Calculated properties

r²SCAN+U predicts that Cs₂NaTiF₆ (space group #12) (remark: the magnetic order is undecided) has a largest atomic moment of 0.72 μB, a magnetisation of 0.07 T and a lead of parallel spins over the best other order of 0.0 meV per magnetic atom.

r²SCAN+rVV10 gives HBO₂ (metaboric acid) (space group #9) a net moment of 0.00 μB per atom.

a learned potential (on structures that it relaxed and DFT didn't) gives Li₂GeO₃ (lithium metagermanate) (space group #62) (ion: Li, by: vacancy, directions: 1) a migration barrier for Li by vacancies, by a learned potential of 0.13 eV.

DFT-r2SCAN gives MnFe₂B₃ (space group #62) a largest atomic moment of 2.42 μB, a magnetisation of 1.52 T, a size of the spin polarisation at Fermi level of 12 % and a lead of parallel spins over the best other order of 48 meV per magnetic atom.

HSE06+D3 gives Ba₃Sc₂O₅Br₂ (space group #139) a calculated least direct gap of 5.45 eV, a density of 5.61 g/cm³ and an energy above competing phases of -13 meV/atom.

DFT-PBE gives NbS2 (space group R3m) an energy of formation of -1.06 eV per atom. As measured, NbS2 (phase not stated) has a formation enthalpy of -356 kJ/mol, or -1.23 eV/atom (298.15 K).

DFT-r2SCAN predicts that BaPd(BO₃)₂ (space group #148) has a net moment of 0.00 μB per atom.

DFT-r2SCAN gives CeAgAl₃ (space group #107) (remark: the magnetic order is undecided) a net moment of 0.00 μB per atom.

r²SCAN+U predicts that KCoAsO4 (space group R-3) has a gain of a spin spiral over the lowest collinear order of 0.0 meV per magnetic atom, a twist of the spin spiral of 0 ° per nm and an angle from collinear of the spiral's nearest spins that turn of 0.00 °.

an optimally tuned hybrid (PBE-based) predicts that Na₂PtH₄ (space group #139) has a tuned share of exact exchange at short range of 32.0 % and a spread of the Wannier function that it's tuned on of 1.33 Å².

DFT-r2SCAN predicts that CrVTe₂I (space group #62) has a largest atomic moment of 3.33 μB, a magnetisation of 0.50 T and a lead of parallel spins over the best other order of 13.7 meV per magnetic atom.

a constant relaxation time in r²SCAN with spin-orbit coupling predicts that Ca2Pb (space group Fm-3m) (temperature: 300, doping: 20) has a Seebeck coefficient with 10²⁰ electrons per cm³ at 300 K from the bands alone of -115 μV/K and a Seebeck coefficient with 10²⁰ holes per cm³ at 300 K from the bands alone of 233 μV/K.

DFT-r2SCAN predicts that Sc2FeCo3 (space group R-3m) has a volume of 13.9 Å³ per atom.

r²SCAN+U predicts that CsVMoCl6 (space group P3m1) has a volume of 32.6 Å³ per atom.

r²SCAN+U gives Cr₂OF₃ (space group #5) an energy of formation of -2.62 eV per atom.

DFT-r2SCAN predicts that LaNiGa (space group #189) has a bulk modulus of 81 GPa.

r²SCAN+U+rVV10 gives MnTi2Cl6 (space group P-31m) a density of 2.92 g/cm³ and an energy above competing phases of 1 meV/atom.

DFT-r2SCAN predicts that BaCe2O4 (space group Fd-3m) has a volume of 19.9 Å³ per atom.

DFT-r2SCAN gives Na₃Li₂Ni₃N₃ (space group #189) a density of 3.23 g/cm³, an energy above competing phases of -4 meV/atom, a cohesive energy of 3.44 eV/atom and a states at Fermi level of 0.28 per eV per atom.

r²SCAN+U predicts that TlSr₂MnO₅ (space group #123) has a volume of 13.8 Å³ per atom.

DFT-PBE gives GaAsO4 (space group I41md) a density of 5.76 g/cm³ and a cohesive energy of 4.38 eV/atom. Experiment gives GaAsO4 (hexagonal, P3121) a density of 4.2 g/cm³ (calculated from X-ray cell).

DFT-PBEsol predicts that CsZr₂V₃O₁₂ (space group #167) has a calculated least direct gap of 3.05 eV.

r²SCAN+rVV10 predicts that PbLuO₂F (space group #62) has a density of 8.12 g/cm³ and a cohesive energy of 5.75 eV/atom.

DFT-PBE gives BaAl2Si2 (space group P-3m1) a net moment of 0.00 μB per atom.

DFT-r2SCAN gives NiMnCl₄ (space group #43) a net moment of 0.00 μB per atom.

DFT-r2SCAN gives MoSi2-type TaNi₂ a shear modulus of 86 GPa and a Young's modulus of 231 GPa.

r²SCAN+U predicts that LiFeF₄ (space group #113) has a calculated least direct gap of 3.89 eV.

DFT-r2SCAN predicts that VRe₃ (space group #225) (non-spin-polarized) has a shear modulus of 155 GPa and a Young's modulus of 405 GPa.

DFT-PBE gives Cs₃BiBr₆ (cesium hexabromobismuthate(III)) (space group #14) a net moment of 0.00 μB per atom.

DFT-r2SCAN predicts that Na₄Al₂Si₄O₁₂(O₂) (space group #42) has a volume of 13.9 Å³ per atom.

r²SCAN+rVV10 gives K₃Ag₃F₁₃ (space group #1) a density of 3.87 g/cm³, an energy above competing phases of 33 meV/atom and a cohesive energy of 3.08 eV/atom.

r²SCAN+U predicts that CaNi₂O₄ (space group #11) has an energy of formation of -1.66 eV per atom.